When an O atom (bonded to 3 In and 1 Zn; 3.64 Å from the defect) at interstitial H (charge -1; as a hydroxyl; nearest metals Ga at 2.7 Å, In at 2.8 Å, In at 2.8 Å, Zn at 2.9 Å and In at 2.9 Å) in InGaZnO$_4$ with an amorphous structure is calculated with r²SCAN (remark: not checked against measurements; a learned potential made the glass; it may ionize in a larger cell; metals trap two of the electrons, and in HSE06 such forms are almost never as stable as charge +1; without the cell's charged background, about 0.2 eV higher per unit of positive charge; with the core hole its sign may differ), the ΔE$_B$(O 1s, initial state) with respect to the pristine-film O average is 0.16 eV and the defect-induced initial-state shift in the O 1s binding energy of the same atom is 0.04 eV. We ran PBE0-D3(BJ)/SMD//B3LYP-D4 on the aqueous cleavage of the Si-O bond of Si(OH)2-O in the ring Si(OH)2O(Si(OH)2O)2 (a cluster model of strained SiO2) by F⁻ (extra explicit waters: 3, etchant: 1 M, mechanism: associative) (remark: this method missed its lab check; the change with temperature is unreliable) and found that its log10 of the pseudo-first-order Eyring rate constant per bond in s⁻¹ at 80 °C and 1 mol/L etchant is 3.9. When interstitial H (charge +1; 8.2 Å into the Si from the interface; nearest its centre are H at 0.0 Å, Si at 1.6 Å and Si at 1.6 Å) in a stack of SiO2 on Si(001) under 1.5% biaxial tension is calculated with PBEsol on HSE06 geometries (remark: atoms' shifts narrowly missed their lab check; one small model of the interface), the initial-state ΔBE(Si 2p) due to the defect (avg. of 2 atoms, 1.6 Å from defect center) is 0.91 eV, the initial-state ΔBE(Si 2p) due to the defect (avg. of 2 atoms, 3.0 Å from defect center) is 0.37 eV, the initial-state ΔBE(Si 2p) due to the defect (avg. of 3 atoms, 3.1 Å from defect center) is 0.37 eV, the defect-induced initial-state ΔE$_B$(Si 2p) for one atom at a distance of 3.2 Å from the defect center is 0.34 eV, the initial-state ΔBE(Si 2p) due to the defect (avg. of 4 atoms, 3.9 Å from defect center) is 0.32 eV and the initial-state ΔBE(Si 2p) due to the defect (avg. of 3 atoms, 4.0 Å from defect center) is 0.32 eV. When an O atom (neighbours Ga at 1.86 Å (which has 4 O), Zn at 1.87 Å (4 O), In at 2.16 Å (5 O); 3.18 Å from the defect) at an O vacancy (charge +1; the missing O was bonded to 1 In and 2 Zn; nearest metals In at 2.0 Å, Zn at 2.1 Å, Zn at 2.2 Å, In at 3.3 Å and Ga at 3.5 Å) in amorphous In-Ga-Zn-O (In:Ga:Zn = 3:1:2) is calculated with LAK on r2SCAN geometries (remark: not checked against measurements; a learned potential made the glass; this form is never the stable one in HSE06), the contact hyperfine parameter for O-17 is -46.1 MHz, the smallest-magnitude principal component of the oxygen-17 hyperfine interaction is -32.3 MHz, the ¹⁷O hyperfine principal value (intermediate in magnitude) is -32.5 MHz and the largest-magnitude ¹⁷O A-tensor principal component is -73.6 MHz.